Calculated properties

r2SCAN run on SnCuPt2 (P4/mmm, #123) finished: Sn 5p PDOS per atom integrated over occupied states = 2.7, normalized first moment of the occupied Sn 5p projected density of states about E_F = -5.18 eV
r2SCAN run on Sn2Ir2La (P2_1/m, #11) finished: Sn 5s PDOS per atom integrated over occupied states = 1.3, normalized first moment of the occupied Sn 5s projected density of states about E_F = -7.95 eV, Sn 5p PDOS per atom integrated over occupied states = 2.6, normalized first moment of the occupied Sn 5p projected density of states about E_F = -3.39 eV
r2SCAN run on SnAlGa14 (P4/mmm, #123) finished: Sn 5s PDOS per atom integrated over occupied states = 1.4, normalized first moment of the occupied Sn 5s projected density of states about E_F = -6.58 eV, Sn 5p PDOS per atom integrated over occupied states = 2.2, normalized first moment of the occupied Sn 5p projected density of states about E_F = -4.20 eV
r2SCAN run on CoV6Ge (Pm-3, #200) finished: V 3d PDOS per atom integrated over occupied states = 4.0, normalized first moment of the occupied V 3d projected density of states about E_F = -1.79 eV, Co 3d PDOS per atom integrated over occupied states = 7.7, normalized first moment of the occupied Co 3d projected density of states about E_F = -2.48 eV, Ge 4s PDOS per atom integrated over occupied states = 1.3, normalized first moment of the occupied Ge 4s projected density of states about E_F = -9.97 eV
r2SCAN run on NiGeAs4 (P2_1/c, #14) finished: Ni 3d PDOS per atom integrated over occupied states = 8.7, normalized first moment of the occupied Ni 3d projected density of states about E_F = -2.79 eV, Ge 4s PDOS per atom integrated over occupied states = 1.4, normalized first moment of the occupied Ge 4s projected density of states about E_F = -8.93 eV, Ge 4p PDOS per atom integrated over occupied states = 2.5, As 4s PDOS per atom integrated over occupied states = 1.7
r2SCAN run on BeRb3F5 (I4/mcm, #140) finished: Rb 4p PDOS per atom integrated over occupied states = 6.0, centre of gravity of the occupied Rb 4p states with respect to the top of the valence band = -7.50 eV, F 2p PDOS per atom integrated over occupied states = 5.7, centre of gravity of the occupied F 2p states with respect to the top of the valence band = -1.60 eV
r2SCAN+rVV10 run on Li3Mg5GeBi3 (R3m, #160) finished: Bi 6p PDOS per atom integrated over occupied states = 5.0, centre of gravity of the occupied Bi 6p states with respect to the top of the valence band = -2.12 eV
r2SCAN run on Ga4Au3Ba2Si (P-4m2, #115) finished: Ba 5p PDOS per atom integrated over occupied states = 6.0, normalized first moment of the occupied Ba 5p projected density of states about E_F = -13.44 eV, Au 5d PDOS per atom integrated over occupied states = 9.6, normalized first moment of the occupied Au 5d projected density of states about E_F = -4.93 eV, Ga 4s PDOS per atom integrated over occupied states = 1.4, normalized first moment of the occupied Ga 4s projected density of states about E_F = -6.09 eV
r2SCAN run on Sr3P14 (P2_1/c, #14) finished: P 3p PDOS per atom integrated over occupied states = 3.6, centre of gravity of the occupied P 3p states with respect to the top of the valence band = -3.04 eV
r2SCAN run on BiGa2Pt3 (Cmcm, #63) finished: Bi 6s PDOS per atom integrated over occupied states = 1.8, normalized first moment of the occupied Bi 6s projected density of states about E_F = -11.20 eV, Bi 6p PDOS per atom integrated over occupied states = 2.9, normalized first moment of the occupied Bi 6p projected density of states about E_F = -4.03 eV
r2SCAN run on SrHfS3 (R3c) finished: Hf 5d PDOS per atom integrated over occupied states = 2.7, S 3p PDOS per atom integrated over occupied states = 4.9, centre of gravity of the occupied S 3p states with respect to the top of the valence band = -2.06 eV
r2SCAN run on MgY4 (I4/mmm, #139) finished: Y 4d PDOS per atom integrated over occupied states = 2.2, normalized first moment of the occupied Y 4d projected density of states about E_F = -0.91 eV
r2SCAN+U run on FeBi3Ba4O12 (Im-3m, #229) finished: Ba 5p PDOS per atom integrated over occupied states = 5.9, normalized first moment of the occupied Ba 5p projected density of states about E_F = -12.10 eV, Bi 6s PDOS per atom integrated over occupied states = 1.2, normalized first moment of the occupied Bi 6s projected density of states about E_F = -9.09 eV, Bi 6p PDOS per atom integrated over occupied states = 1.1, normalized first moment of the occupied Bi 6p projected density of states about E_F = -5.22 eV
r2SCAN+rVV10 run on RbSbSe2 (P-1) finished: Rb 4p PDOS per atom integrated over occupied states = 6.0, centre of gravity of the occupied Rb 4p states with respect to the top of the valence band = -10.41 eV, Sb 5s PDOS per atom integrated over occupied states = 1.8, centre of gravity of the occupied Sb 5s states with respect to the top of the valence band = -8.33 eV, Sb 5p PDOS per atom integrated over occupied states = 2.6, Se 4p PDOS per atom integrated over occupied states = 4.7
r2SCAN run on Al3Zr4Y2C3 (C2/c, #15) finished: Y 4d PDOS per atom integrated over occupied states = 1.9, Zr 4d PDOS per atom integrated over occupied states = 2.9, normalized first moment of the occupied Zr 4d projected density of states about E_F = -2.38 eV, Al 3p PDOS per atom integrated over occupied states = 2.4, normalized first moment of the occupied Al 3p projected density of states about E_F = -2.22 eV, C 2p PDOS per atom integrated over occupied states = 3.3
r2SCAN+rVV10 run on C22H4F10N4O2 (P-1, #2) finished: C 2p PDOS per atom integrated over occupied states = 2.3, centre of gravity of the occupied C 2p states with respect to the top of the valence band = -5.70 eV, H 1s PDOS per atom integrated over occupied states = 0.7, centre of gravity of the occupied H 1s states with respect to the top of the valence band = -5.77 eV, O 2p PDOS per atom integrated over occupied states = 4.1, centre of gravity of the occupied O 2p states with respect to the top of the valence band = -6.23 eV